{"formula": "orthorhombic ZrNiSi3", "sg": "Cmmm", "case": "at 3 GPa", "xc": "DFT-r2SCAN", "longest distance from Si to its first shell of neighbours [Å]": 2.337, "change in volume [%]": -1.858}
{"formula": "Mg2ZrCu", "sg": "I4/mmm", "xc": "DFT-PBEsol", "calculated band gap [eV]": 0.0}
{"formula": "Rb2CaZn2S4", "sg": "C2/m", "xc": "SevenNet-0 (machine-learned potential)", "lowest optical phonon at the zone centre (negative if imaginary) [cm⁻¹]": 45.30}
{"formula": "BaSrO2", "sg": "P-6m2", "case": "+2% uniaxial strain along [11-20]", "xc": "AM05", "volume [Å³ per atom]": 19}
{"formula": "hexagonal TaAg3Al2", "sg": "P63/mmc", "xc": "DFT-HSE06", "volume [Å³ per atom]": 17}
{"formula": "monoclinic C12H8AgN5O3", "sg": "C2", "case": "at 2 GPa", "xc": "r2SCAN+D3(BJ)", "remark": "without LO-TO splitting", "highest zone-center phonon [cm⁻¹]": 3250}
{"formula": "triclinic CsB3S5", "sg": "P1", "xc": "DFT-PBEsol", "calculated band gap [eV]": 2.3}
{"formula": "rhombohedral MgBe4SSe4", "sg": "R3m", "case": "+3% biaxial strain in the (10-10) plane, other dimensions held", "xc": "GW (G0W0@r2SCAN)", "calculated band gap [eV]": 3.4}
{"formula": "MgNiPt3S5O3", "sg": "Cm", "xc": "DFT-PBEsol", "density of states within about 0.4 eV of the Fermi level [states/eV per atom]": 0.388}
{"formula": "rhombohedral Zr4Ru2NiGa", "sg": "R-3m", "case": "-0.8% uniaxial strain along [0001]", "xc": "DFT-r2SCAN", "volume [Å³ per atom]": 18}
{"formula": "orthorhombic Sn5STe4", "sg": "Imm2", "case": "at 6 GPa", "xc": "DFT-r2SCAN", "volume [Å³ per atom]": 28}
{"formula": "tetragonal Ru5Pt4", "sg": "I4/mmm", "case": "+3% uniaxial strain along [110], other dimensions held", "xc": "DFT-PBEsol", "density of states within about 0.2 eV of the Fermi level [states/eV per atom]": 0.911, "energy relative to the unstrained cell [meV/atom]": 18.80, "uniaxial stress, positive in tension [GPa]": 13.74}